ωB97M-V/SMD//B3LYP-D4 gives the second transition state in the aqueous cleavage of the W-N bond of WO2(OH)-NHWO2OH (a cluster model of the oxidised surface of a nitride of W) by H2O2 (keeping its O-O bond) (3 further explicit waters, etchant at 1 mol/L, a path on which the metal first binds the new group; at this point: W-N breaks) a W–N(leaving group) Wiberg bond index of 0.04, an IAO-derived charge of the tungsten center of 2.08 e and a q_IAO(leaving N) of -0.92 e.